Computed values

When the reaction W((CH3)3CN)2(N(CH3)2)2(g) + NH3(g) → W(s) + 5 HCN(g) + 7 CH4(g) is calculated with ωB97M-V with measured sublimation enthalpies (remark: this method missed its lab check), the Δ_rH(298 K) is 3.67 eV.

We ran CCSD(T) with measured sublimation enthalpies on the reaction 1/2 [Cu(Me-amd)]2(g) + 1/4 O3(g) → Cu(s) + 3/4 HMe-amd(g) + 1/4 CH3NC(CH3)NCO(g) + 1/4 O2(g) (HMe-amd: N,N'-dimethylacetamidine, Me-amd: N,N'-dimethylacetamidinate) and found that its Δ_rH(298 K) is -0.74 eV.